DFT results

1. GaLiTeS (space group Pna21), temperature: 600, bands: hse06, carriers: electrons, doping: 19: AMSET without the carriers' screening of phonons (r2SCAN's bands fitted to HSE06's, with spin-orbit coupling) Seebeck coefficient with 10¹⁹ electrons per cm³ at 600 K by AMSET -528 μV/K, peak power factor with electrons at 600 K by AMSET 12.9 μW/(cm K²), peak power factor with electrons at 600 K by AMSET along the best axis 14.7 μW/(cm K²), ratio of the best axis's peak power factor with electrons at 600 K by AMSET to the worst axis's at that doping 1.5, peak figure of merit with electrons at 600 K for an assumed lattice 0.59
2. SnGe4Te4Se (space group R3m): AMSET without the carriers' screening of phonons (r2SCAN's bands fitted to HSE06's, with spin-orbit coupling) Seebeck coefficient with 10¹⁹ electrons per cm³ at 600 K by AMSET -313 μV/K, rate at which polar phonons scatter electrons in the pure crystal at 600 K 32.9 per ps, share of polar phonons in the pure crystal's scattering of electrons at 600 K 73 %, conductivity with 10¹⁹ electrons per cm³ at 600 K by AMSET 306 S/cm
3. CdCuAgSiTe4 (space group I-4), temperature: 600, carriers: electrons, doping: 19: AMSET, without screening, in r2SCAN with spin-orbit coupling Seebeck coefficient with 10¹⁹ electrons per cm³ at 600 K by AMSET -193 μV/K
4. Bi2TeS2 (space group R-3m), temperature: 600, bands: hse06, carriers: electrons, doping: 19: AMSET without the carriers' screening of phonons (r2SCAN's bands fitted to HSE06's, with spin-orbit coupling) Seebeck coefficient with 10¹⁹ electrons per cm³ at 600 K by AMSET -197 μV/K, peak power factor with electrons at 600 K by AMSET 4.4 μW/(cm K²), peak power factor with electrons at 600 K by AMSET along the best axis 6.5 μW/(cm K²), ratio of the best axis's peak power factor with electrons at 600 K by AMSET to the worst axis's at that doping 27.7, peak figure of merit with electrons at 600 K for an assumed lattice 0.23
5. ZnBeSi2P4 (space group I-42m), temperature: 600, bands: hse06, carriers: electrons, doping: 19: AMSET without the carriers' screening of phonons (r2SCAN's bands fitted to HSE06's, with spin-orbit coupling) Seebeck coefficient with 10¹⁹ electrons per cm³ at 600 K by AMSET -356 μV/K, peak power factor with electrons at 600 K by AMSET 40.5 μW/(cm K²), peak power factor with electrons at 600 K by AMSET along the best axis 46.7 μW/(cm K²), ratio of the best axis's peak power factor with electrons at 600 K by AMSET to the worst axis's at that doping 1.7, peak figure of merit with electrons at 600 K for an assumed lattice 0.91
6. GaKSb4 (space group Pnma), temperature: 600, carriers: electrons, doping: 19: AMSET, without screening, in r2SCAN with spin-orbit coupling Seebeck coefficient with 10¹⁹ electrons per cm³ at 600 K by AMSET -257 μV/K
7. AgMg2InSe4 (space group Pmn21), temperature: 600, bands: hse06, carriers: electrons, doping: 19: AMSET without the carriers' screening of phonons (r2SCAN's bands fitted to HSE06's, with spin-orbit coupling) Seebeck coefficient with 10¹⁹ electrons per cm³ at 600 K by AMSET -183 μV/K, peak power factor with electrons at 600 K by AMSET 3.7 μW/(cm K²), peak power factor with electrons at 600 K by AMSET along the best axis 3.9 μW/(cm K²), ratio of the best axis's peak power factor with electrons at 600 K by AMSET to the worst axis's at that doping 1.1, peak figure of merit with electrons at 600 K for an assumed lattice 0.19
8. Ga2SiTe (space group I-42d): AMSET without the carriers' screening of phonons (r2SCAN's bands fitted to HSE06's, with spin-orbit coupling) Seebeck coefficient with 10¹⁹ electrons per cm³ at 600 K by AMSET -429 μV/K, rate at which polar phonons scatter electrons in the pure crystal at 600 K 31.2 per ps, share of polar phonons in the pure crystal's scattering of electrons at 600 K 73 %, conductivity with 10¹⁹ electrons per cm³ at 600 K by AMSET 169 S/cm